Simulation summary

Formula  Case  Functional  Remark  Impurity segregation energy at its preferred segregation site, relative to its preferred site in bulk rhodium (negative if bound) [eV]
Mn at the Σ5 (001) twist grain boundary in fcc Rh  1.38 solute atoms per nm²  DFT-r2SCAN  this method missed its lab check; the functionals disagree on the sign  -0.17